DFT results

Within DFT-r2SCAN, K2PtO3 [P63/mcm] is found to have a distance to the next valence band of 0.00 eV. Within r2SCAN+rVV10, SnCa2Se4 [Pnma, #62] is found to have a distance to the next valence band of 0.00 eV.